When one potassium atom on an unsupported, defect-free monolayer of GaS (adsorption minimum, periodically repeated 64-atom sheet) is calculated with r2SCAN+rVV10 (remark: the spin state depends on the k-mesh), the absolute HOMO level on the vacuum scale, atom side is -2.45 eV and the lowest unoccupied eigenvalue aligned to the electrostatic vacuum potential on the atom's side is -2.35 eV.
We ran r2SCAN+rVV10 on single Bi atom on suspended 1H-MoS₂ monolayer with three S-column vacancies surrounding a single ring (adsorption minimum, periodically repeated 75-atom sheet) and found that its absolute HOMO level on the vacuum scale, atom side is -5.61 eV and its lowest unoccupied eigenvalue aligned to the electrostatic vacuum potential on the atom's side is -5.23 eV.
We ran r2SCAN+rVV10 on one Ir atom on free-standing monolayer 1H-WS2 with two neighbouring S vacancies in the upper face (where it lands from above, in a periodic sheet of 79 atoms) and found that its absolute HOMO level on the vacuum scale, atom side is -5.47 eV and its lowest unoccupied eigenvalue aligned to the electrostatic vacuum potential on the atom's side is -5.00 eV.
We ran r2SCAN+rVV10 on one Zn atom on free-standing monolayer 1T-PtSe2 with two Se vacancies, one in each face and as close as they can be (where it lands, in a periodic sheet of 46 atoms) and found that its absolute HOMO level on the vacuum scale, atom side is -5.25 eV and its lowest unoccupied eigenvalue aligned to the electrostatic vacuum potential on the atom's side is -4.87 eV.
We ran HSE06+rVV10 on r2SCAN+rVV10 geometries on a lone nickel (Ni) atom on free-standing pristine monolayer 1H-MoS₂, lattice stretched 4% in both in-plane directions (adsorption minimum, periodically repeated 81-atom sheet) and found that its absolute HOMO level on the vacuum scale, atom side is -5.98 eV and its lowest unoccupied eigenvalue aligned to the electrostatic vacuum potential on the atom's side is -4.81 eV.
We ran r2SCAN+rVV10 on one Ti atom on free-standing monolayer 1H-WSe2 with a vacancy of one W and three of its Se neighbours (cut from the upper face) (where it lands from above, in a periodic sheet of 77 atoms) and found that its absolute HOMO level on the vacuum scale, atom side is -5.24 eV and its lowest unoccupied eigenvalue aligned to the electrostatic vacuum potential on the atom's side is -4.71 eV.
We ran r2SCAN+rVV10 on one Li atom on free-standing monolayer h-BN with a single B vacancy, at 2% biaxial tension (adsorption minimum, periodically repeated 71-atom sheet) and found that its absolute HOMO level on the vacuum scale, atom side is -5.76 eV and its lowest unoccupied eigenvalue aligned to the electrostatic vacuum potential on the atom's side is -4.38 eV.
When one potassium atom on free-standing monolayer 1H-MoS₂ with one molybdenum vacancy (adsorption minimum, periodically repeated 80-atom sheet) is calculated with r2SCAN+rVV10, the absolute HOMO level on the vacuum scale, atom side is -4.72 eV and the lowest unoccupied eigenvalue aligned to the electrostatic vacuum potential on the atom's side is -4.42 eV.
We ran r2SCAN+rVV10 on single Na atom on freestanding 1H-MoS₂ monolayer with one S vacancy in the top S layer (binding site reached from above, in-plane periodic sheet, 80 atoms per cell excluding the adatom) and found that its absolute HOMO level on the vacuum scale, atom side is -4.88 eV and its lowest unoccupied eigenvalue aligned to the electrostatic vacuum potential on the atom's side is -4.32 eV.
When one Au atom on free-standing monolayer 1T-PtSe2 with one Pt vacancy (where it lands from above, in a periodic sheet of 47 atoms) is calculated with HSE06+rVV10 on r2SCAN+rVV10 geometries (remark: the spin state depends on the k-mesh), the absolute HOMO level on the vacuum scale, atom side is -5.28 eV and the lowest unoccupied eigenvalue aligned to the electrostatic vacuum potential on the atom's side is -4.73 eV.
When K adatom on a free-standing h-BN monolayer with a 21.8° 5-7 grain boundary with N-N bonds (binding site reached from above, in-plane periodic sheet, 96 atoms per cell excluding the adatom) is calculated with HSE06+rVV10 on r2SCAN+rVV10 geometries (remark: the cell has a second, opposite boundary), the absolute HOMO level on the vacuum scale, atom side is -2.61 eV and the lowest unoccupied eigenvalue aligned to the electrostatic vacuum potential on the atom's side is -2.02 eV.
When one Mo atom on free-standing pristine monolayer 1H-MoS2, at 2% biaxial tension (where it lands, in a periodic sheet of 81 atoms) is calculated with HSE06+rVV10 on r2SCAN+rVV10 geometries, the absolute HOMO level on the vacuum scale, atom side is -5.32 eV and the lowest unoccupied eigenvalue aligned to the electrostatic vacuum potential on the atom's side is -4.26 eV.
We ran r2SCAN+rVV10 on free-standing monolayer 1T-SnS2 with one S vacancy in the upper face (47-atom periodic supercell) and found that its highest filled level relative to the vacuum (upper face) is -6.21 eV and its lowest empty level relative to the vacuum (upper face) is -5.10 eV.
We ran r2SCAN+rVV10 on one molybdenum atom on free-standing monolayer 1H-WS₂ with one tungsten vacancy (adsorption minimum, periodically repeated 80-atom sheet) and found that its absolute HOMO level on the vacuum scale, atom side is -5.96 eV and its lowest unoccupied eigenvalue aligned to the electrostatic vacuum potential on the atom's side is -4.02 eV.
We ran r2SCAN+rVV10 on Cr single atom on suspended monolayer h-BN containing a four-atom vacancy cluster (N + 3 nearest neighbours) (adsorption minimum, periodically repeated 68-atom sheet) and found that its absolute HOMO level on the vacuum scale, atom side is -5.85 eV and its lowest unoccupied eigenvalue aligned to the electrostatic vacuum potential on the atom's side is -5.45 eV.
When one Zn atom on free-standing monolayer 1H-WS2 with one S vacancy in the upper face (where it lands from above, in a periodic sheet of 80 atoms) is calculated with HSE06+rVV10 on r2SCAN+rVV10 geometries, the absolute HOMO level on the vacuum scale, atom side is -5.53 eV and the lowest unoccupied eigenvalue aligned to the electrostatic vacuum potential on the atom's side is -4.30 eV.
We ran r2SCAN+rVV10 on free-standing monolayer 1H-WSe2 with two Se vacancies, one in each face and as close as they can be (79-atom periodic supercell) and found that its highest occupied molecular orbital (HOMO) energy with respect to vacuum is -5.39 eV and its LUMO energy relative to the vacuum level is -4.09 eV.
We ran r2SCAN+rVV10 on one Na atom on free-standing monolayer GaSe with one Se vacancy in the upper face (where it lands from above, in a periodic sheet of 63 atoms) and found that its absolute HOMO level on the vacuum scale, atom side is -4.28 eV and its lowest unoccupied eigenvalue aligned to the electrostatic vacuum potential on the atom's side is -3.71 eV.
When one Cu atom on free-standing monolayer GaSe with one Se vacancy in the upper face (where it lands from above, in a periodic sheet of 63 atoms) is calculated with HSE06+rVV10 on r2SCAN+rVV10 geometries, the absolute HOMO level on the vacuum scale, atom side is -4.97 eV and the lowest unoccupied eigenvalue aligned to the electrostatic vacuum potential on the atom's side is -4.03 eV.
We ran r2SCAN+rVV10 on free-standing monolayer 1H-MoS2 with one S vacancy in the upper face (80-atom periodic supercell) and found that its highest filled level relative to the vacuum (upper face) is -6.08 eV and its lowest empty level relative to the vacuum (upper face) is -4.83 eV.
When one Ir atom on free-standing monolayer 1H-WSe2 with a vacancy of one W and three of its Se neighbours (cut from the upper face) (where it lands from above, in a periodic sheet of 77 atoms) is calculated with r2SCAN+rVV10, the absolute HOMO level on the vacuum scale, atom side is -5.14 eV and the lowest unoccupied eigenvalue aligned to the electrostatic vacuum potential on the atom's side is -4.76 eV.
When one Sb atom on a free-standing pristine HfS₂ monolayer with the octahedral 1T structure (adsorption minimum, periodically repeated 48-atom sheet) is calculated with HSE06+rVV10 on r2SCAN+rVV10 geometries, the absolute HOMO level on the vacuum scale, atom side is -5.84 eV and the lowest unoccupied eigenvalue aligned to the electrostatic vacuum potential on the atom's side is -4.65 eV.
We ran HSE06+rVV10 on r2SCAN+rVV10 geometries on Co adatom on a free-standing h-BN monolayer with a 21.8° 5-7 grain boundary with N-N bonds (binding site reached from above, in-plane periodic sheet, 96 atoms per cell excluding the adatom) (remark: the cell has a second, opposite boundary) and found that its absolute HOMO level on the vacuum scale, atom side is -3.91 eV and its lowest unoccupied eigenvalue aligned to the electrostatic vacuum potential on the atom's side is -2.05 eV.
We ran HSE06+rVV10 on r2SCAN+rVV10 geometries on one Hf atom on a free-standing pristine SnS₂ monolayer with the octahedral 1T structure (adsorption minimum, periodically repeated 48-atom sheet) (remark: the spin state depends on the k-mesh) and found that its absolute HOMO level on the vacuum scale, atom side is -5.01 eV and its lowest unoccupied eigenvalue aligned to the electrostatic vacuum potential on the atom's side is -4.72 eV.